Computed values

formula & system & method & d(Hf–Sb) for the 4 closest Sb atoms [Å] \\
\hline
cubic GaSb & Hf$_\text{Ga}$, charge +1 & PBEsol & 2.77 \\